crystal & space group & case & method & electron effective mass m* [m₀] \\
\hline
Ga₄CaO₇ & C2/c & under uniaxial strain of +1.5% in the [010] direction & EV93 & 0.39 \\